Calculated properties

At the PBE+rVV10L level, Bi3SbTe6 (Pm) (+3% biaxial strain parallel to (001)) (remark: doubtful: the gap is so narrow that the bands may be crossed or inverted) shows a calculated band gap of 0.03 eV.
At the DFT-LDA level, a free-standing 2D crystal of Nb2S3Se (ε_biax = +4.8% in plane) shows a calculated band gap of 0.00 eV.
At the PBE0@PBE level, CdZn3S2Te2 (Cmm2) (+1.5% axial strain along [001] at fixed cross-section) shows a calculated band gap of 2.16 eV.
According to PBE0@PBE, cubic perovskite caesium cadmium fluoride (+2% strain applied along the [110] axis) has a calculated band gap of 6.12 eV.
At the DFT (PBEsol) level, MgCdSn2O4 (Pm) (on the lattice of MgCdZn2O4) shows a calculated band gap of 0.00 eV.
At the HSE06@PBE level, Li8HfO6 (R-3) (+3% axial strain along [0001] at fixed cross-section) shows a calculated band gap of 6.93 eV.
At the DFT (PBEsol) level, a free-standing 2D crystal of TaSnTe4 (ε_biax = +1% in plane) shows a calculated band gap of 0.00 eV.
At the PBE0 level, In3Al2NP4 (R3m) shows a calculated band gap of 0.83 eV.
According to HSE06 hybrid DFT, OsNBr (P-6m2) has a calculated band gap of 0.00 eV.
According to DFT (PBEsol), Be4TiV (F-43m) ((110) biaxial strain, ε∥ = +2.4%, ε⊥ = 0) has a calculated band gap of 0.00 eV.
Measurements on unstrained C (diamond, Fd-3m) find a band gap of 5.5 eV (bulk). According to GW (G0W0@PBE), diamond (carbon) ((001) biaxial strain, ε∥ = +1%, ε⊥ = 0) has a calculated band gap of 5.27 eV.
At the HSE06 hybrid DFT level, Au2ZnGeS4 (I-42m) shows a calculated band gap of 0.67 eV.